Calculated properties

crystal; space group; system; functional; remark; result; lab value
Li3O2; R-3m; -; LDA; -; density of states within about 0.2 eV of the Fermi energy 0.781 states/eV per atom; -
Ru7Ir intermetallic; #139; -; SevenNet-0 (machine-learned potential); -; cell volume per atom 14.1 Å3/atom; -
Hf2WPt intermetallic; #123; -; r2SCAN; -; cell volume per atom 18.1 Å3/atom; -
C6Cl2N4S2; P21/c; at 6 GPa; r2SCAN+SOC; -; harmonic average of the effective mass of holes over crystal directions 2.396 m0; -
PdPt6Ni5 intermetallic; #71; -; PBEsol; -; computed band gap Eg 0.00 eV; -
titanium germanide Ti3Ge; #223; -; r2SCAN; -; density of states within about 0.2 eV of the Fermi energy 1.434 states/eV per atom; -
molybdenum arsenide Mo2As3; #12; -1% uniaxial strain along [001]; r2SCAN; -; "maximum first-shell As–neighbour separation r_max 2.600 Å; average lateral strain 0.248 %"; -
Cd3In intermetallic; #221; -; r2SCAN-L; -; "density of states within about 0.2 eV of the Fermi energy 0.357 states/eV per atom; average vF 13.86 10⁵ m/s"; -
MnFe intermetallic; #187; P-6m2 order with 56% unlike pairs; r2SCAN; doubtful: the cells may be in different spin or electronic states, so their differences needn't come from the stated change; relative energy vs. P-3m1 ordering 12.29 meV atom⁻¹; -
Ag3BiO4; Aem2; -; mBEEF; -; density of states within about 0.4 eV of the Fermi energy 0.327 states/eV per atom; -
CdAlGaS2Te2; #5; -; AM05; doubtful: it includes the strain energy of another functional's geometry; enthalpy of formation -0.54 eV/atom; -
niobium aluminum carbide Nb4AlC2; #166; -; PBEsol; -; enthalpy of formation -0.52 eV/atom; -
MnZn7 intermetallic; #166; -; vdW-DF2; -; "density of states within about 0.4 eV of the Fermi energy 0.335 states/eV per atom; maximum local spin moment 2.184 μ_B"; -
beryllium monoxide; #225; -; LDA; without LO-TO splitting; maximum zone-center phonon frequency (no LO-TO splitting) 137 cm^-1; BeO (bromellite, P63mc): highest zone-centre phonon = 1097 cm⁻¹ (Raman)
dizirconium silicide; #140; -; optB88-vdW; -; density of states within about 0.2 eV of the Fermi energy 0.540 states/eV per atom; -
ordered Mg0.8Zn0.2Te; #166; -; vdW-DF; -; density of states within about 0.2 eV of the Fermi energy 0.199 states/eV per atom; -
thallium nickel scandium fluoride TlNiScF6; #149; -; r2SCAN; -; "crystallographic density Dx 4.624 g/cm³; average distance from each atom to its closest neighbor 2.100 Å; lattice parameter a 5.405 Å; c 5.990 Å; mean Sc-site bond distance (CN = 6) 2.033 Å"; -
Nb3Mo2Al intermetallic; #123; -; PBEsol; -; lowest zone-centre optic mode frequency (negative when imaginary) 96.67 cm^-1; -
K2NiF4-type Ca2SiO4; I4/mmm; at 16 GPa; HSE06; -; "lattice parameter a 3.471 Å; c 11.39 Å; crystallographic density Dx 4.169 g/cm³; average distance from each atom to its closest neighbor 1.892 Å; min. Si–1NN distance 1.736 Å; maximum first-shell Si–neighbour separation r_max 1.790 Å"; "Ca2SiO4 (monoclinic (belite), P21/c) at ambient pressure: density = 3.28 g/cm³; Ca2SiO4 (α_HP, I4/mmm) at ambient pressure: a = 3.564, c = 11.66 Å"
strontium copper indium telluride SrCu3InTe4; #40; -; HSE06; -; computed smallest direct gap 1.731 eV; -
ordered Mg0.5Cd0.5S; #156; on the lattice of MgZnS2; HSE06; -; computed band gap Eg 3.38 eV; -
ZrRh6Al; P4/mmm; +2% biaxial strain in the (001) plane, other dimensions held; mBEEF; -; computed band gap Eg 0.00 eV; -
C7H7BrN2S; #2; at 2 GPa; HSEsol; -; computed band gap Eg 4.19 eV; -
Ga3AlBP5; #160; -; HSE06; -; cell volume per atom 18.7 Å3/atom; -